* CrTaO4 in I41md, (110) surface, 4.7 Å film: DFT (PBEsol) magnetic moment 0.50 μ_B/atom
* Cr2TiS4 in C2/m, (001) slab, d_slab = 10.6 Å: DFT (PBEsol) magnetic moment 0.41 μ_B/atom
* MnFeGe4 in I422, (100) slab, d_slab = 11.7 Å: DFT (PBEsol) magnetic moment 0.49 μ_B/atom
* GeCrTe3 in R-3, atomically thin sheet, layer count 2: HSE06 hybrid DFT magnetic moment 0.60 μ_B/atom
* CoCu2 in Fm-3m, (110) slab, d_slab = 7.8 Å: DFT (PBEsol) magnetic moment 0.66 μ_B/atom
* MnCoP in Pnma, (010) slab, d_slab = 6.8 Å: DFT-LDA magnetic moment 0.94 μ_B/atom
* L10 CoNi in P4/mmm, (110) surface, 10.3 Å film: r2SCAN meta-GGA magnetic moment 1.29 μ_B/atom
* 1T-CrTe2 in P-3m1, sheet, 2 layers: revPBE magnetic moment 0.82 μ_B/atom